monoclinic ordered In<sub>0.5</sub>Ga<sub>1.5</sub>O<sub>3</sub> in Cm, monoclinic
functional: RPBE
mean electron mass: 0.23 electron masses

tetragonal Li<sub>2</sub>CdSiSe<sub>4</sub> in I-4, tetragonal
functional: PBEsol
density: 4.086 g/cm³
mean distance to the nearest neighbour: 2.394 Å
lattice constant a: 5.894 Å
lattice constant c: 11.00 Å
mean distance from the Li site to its 4 nearest neighbours: 2.550 Å

monoclinic Pb<sub>4</sub>Cd<sub>4</sub>S<sub>7</sub>Se in Cm, monoclinic, +2.4% uniaxial strain parallel to [001]
functional: LDA
calculated smallest direct gap: 1.570 eV

orthorhombic Sb<sub>2</sub>Se<sub>3</sub> in Pnma, orthorhombic, (100) in-plane biaxial strain of +2%
functional: PBE0@PBE
calculated smallest direct gap: 1.939 eV
experiment: unstrained Sb2Se3 (orthorhombic, Pnma): smallest direct gap = 1.17 eV (298 K)

hexagonal CoTe in P6<sub>3</sub>/mmc, hexagonal, (0001) in-plane biaxial strain of -0.75%
functional: PBE
volume: 17.4 Å³ per atom

cubic YTiO<sub>3</sub> in Pm-3m, cubic
functional: PBEsol+U
density of states within about 0.2 eV of the Fermi level: 0.395 states/eV per atom

tetragonal Li<sub>2</sub>CdSiS<sub>4</sub> in I-4, tetragonal, -3% uniaxial strain parallel to [001]
functional: PBE
energy relative to the unstrained cell: 1.636 meV/atom
uniaxial stress, positive in tension: -0.785 GPa

tetragonal RuCuGa in I4mm, tetragonal
functional: PBEsol
energy of formation: 0.01 eV per atom

SnS2 in I-42d
functional: HSEsol
calculated band gap: 2.77 eV
experiment: SnS2 (hexagonal, P-3m1): band gap = 2.3 eV

CuPt-ordered In<sub>0.5</sub>Ga<sub>0.5</sub>P, +1% uniaxial strain parallel to [0001]
functional: PBEsol
lattice constant a: 3.990 Å
lattice constant c: 19.87 Å
density: 4.482 g/cm³
mean distance to the nearest neighbour: 2.409 Å
shortest distance from Ga to its first shell of neighbours: 2.359 Å
longest distance from Ga to its first shell of neighbours: 2.421 Å

hexagonal ordered Sn<sub>0.5</sub>Ge<sub>0.5</sub> in P6<sub>3</sub>/mmc, hexagonal
functional: PBEsol
density of states at the Fermi level: 0.572 states/eV per atom
energy relative to the zinc blende structure: 120.3 meV/atom

MgCd3S2Se2 in Amm2, -2.4% biaxial strain in the (010) plane
functional: HSE06
calculated band gap: 2.19 eV